DFT results

When a single Pt adatom on Cu(100) (unreacted with the surface) is calculated with r²SCAN+rVV10 (remark: this method missed its lab check), the adatom binding energy E_b, free-atom reference (positive = bound) is 5.41 eV.